the study of a defect in HSE06 (with r2SCAN+rVV10's lattice and size correction) run on BiAsS3 (P21/c), S monovacancy finished: distance of the deepest anion-vacancy transition level from the closest band edge in HSE06 = 0.90 eV
the study of a defect in HSE06 (with r2SCAN's lattice and size correction) run on ordered LiMg0.3Zn0.7N (P-4m2), N monovacancy finished: distance of the deepest anion-vacancy transition level from the closest band edge in HSE06 = 0.34 eV
a hydrogen-like model (on r2SCAN's band mass) run on ordered Hg0.25Cd0.75O (Pmn21), O monovacancy (remark: a hydrogen-like estimate) finished: distance of the deepest anion-vacancy transition level from the closest band edge in HSE06 = 0.01 eV, HSE06 donor ionization energy = 0.00 eV
the study of a defect in HSE06 (with r2SCAN's lattice and size correction) run on BaSiP2 (C2/c), P vacancy finished: distance of the deepest anion-vacancy transition level from the closest band edge in HSE06 = 0.53 eV